First-principles data

Calculations on the breaking of the Si-N bond by NH<sub>2</sub>O⁻(aq) in SiN_x modeled as the cluster SiF<sub>3</sub>-NHSiH<sub>3</sub> (3 further explicit waters, etchant at 1 mol/L, associative path) with ωB97M-V/SMD//B3LYP-D4 (remark: this method missed its lab check; no saddle was found, so a constrained structure stands in for it) yield an electronic energy of the sixth transition state relative to the separated reactants (Si-N breaks) of -129.6 kJ/mol.

With ωB97M-V/SMD//B3LYP-D4, we obtain for the H<sub>3</sub>PO<sub>4</sub>-induced splitting of the Si–N bond in a water-solvated silicon nitride cluster (Si(NH<sub>2</sub>)F<sub>2</sub>-NH<sub>2</sub>) (3 further explicit waters, etchant at 1 mol/L, associative path) (remark: this method missed its lab check) an electronic energy of the sixth transition state relative to the separated reactants (Si-N breaks) of -113.7 kJ/mol and an electronic energy of the product complex relative to the separated reactants of -185.0 kJ/mol.